crystal  space group  case  theory  result
Ba2Ag2AsP  P-6m2  -  r2SCAN+rVV10  isochoric specific heat at 298 K 0.243 J/(g K)
Ba2FeScO6  Fm-3m  -  r2SCAN+U  energy above hull 10 meV/atom; density 6.09 g/cm³
Sr3WO6  P21/c  electrons  r2SCAN with spin–orbit coupling  highest power factor over relaxation time (with a coefficient of at least 100 microvolt per K, 300 K) 8.7 ×10¹⁰ W/(m K² s)
MgGeP2  P-4m2  -  HSE06 with spin–orbit coupling  undoped conductivity over relaxation time (600 K) 0.00072 ×10¹⁸ per Ω m s; undoped conductivity over relaxation time (900 K) 0.037 ×10¹⁸ per Ω m s